First-principles data

With HSE06+D3(BJ), we obtain for Ta2NbWS8 [P-6m2] a density of states N(E) averaged over approximately E_F ± 0.4 eV of 0.423 states/eV per atom.
Calculations on a Ga atom occupying a Si lattice site (Ga(Si)) in cubic Fe2Al3Si [No. 227] (1 in 4) with PBEsol yield a density of states N(E) averaged over approximately E_F ± 0.4 eV of 0.608 states/eV per atom.
Calculations on monoclinic Y3Ag2Ga [No. 12] with r²SCAN yield a density of states N(E) averaged over approximately E_F ± 0.4 eV of 0.750 states/eV per atom, a shear modulus (VRH average) of 30.62 GPa, a Hill Young's modulus E_H of 80.44 GPa, a VRH Poisson's ratio of 0.314, a polycrystalline longitudinal sound velocity of 4.168 km s⁻¹ and a polycrystalline transverse sound velocity of 2.172 km s⁻¹.
Calculations on monoclinic La3Y2Se6 [No. 12] with SG4 yield a density of states N(E) averaged over approximately E_F ± 0.4 eV of 0.346 states/eV per atom.